First-principles data

According to r²SCAN+rVV10, the band of the Si-H stretch of SiH bonded to three Si (one mode per cell) at the reacting site after the step SiHCl3(g) → SiCl3* + H* (at the two atoms of one dimer (bare Si and bare Si)) on clean Si(001)-2×1 (2.4 nm² cell) (remark: the product may have lower forms) has a harmonic frequency of 2168 cm^-1, a Morse-corrected vibrational frequency of 2088 cm^-1 and a harmonic wavenumber after deuteration (H → D) of 1560 cm^-1.